crystal	symmetry	case	method	remark	result
tetragonal P42/nmc Hf0.5Zr0.5O2 with Ga substituting 12.5% of the cation sites and charge-compensating vacancies on 3.12% of the O sites	-	epitaxially strained to the (111) plane of the polar phase at 0% biaxial strain, in its own lowest-energy orientation, single Hf14Zr14Ga4O62 SQS	DFT-PBEsol	not checked against measurements; the tetragonal cell is distorted, and is tetragonal only on average	mean optical permittivity 5.19
wurtzite GaN	P63mc	Sn on Ga's site next to a vacancy of Ga, net spin 2 μB at charge 0 and 1 μB at charge -1	DD-r2SCAN	such values missed their lab check	relaxation energy (charge 0, from the geometry of charge -1) 0.63 eV; Huang Rhys factor (charge 0, from the geometry of charge -1) 15; effective phonon energy (charge 0, along the 0/-1 configuration coordinate) 37 meV; relaxation energy (charge -1, from the geometry of charge 0) 0.65 eV; Huang Rhys factor (charge -1, from the geometry of charge 0) 15; effective phonon energy (charge -1, along the 0/-1 configuration coordinate) 39 meV
one Pt atom on free-standing pristine monolayer MoS2 in the 1H phase, under 4% biaxial tension	-	transition state for permeation through the layer	r2SCAN+rVV10	-	deformation energy of the sheet 5.46 eV
O_i in amorphous InGaZnO4 with a low mass density of 5.24 g/cm³	-	site-averaged	HISS	a learned potential made the glass; not checked against measurements, and a related check on crystals missed	transition level below conduction band (0/-2) 1.45 eV; transition level above valence band (0/-2) 1.96 eV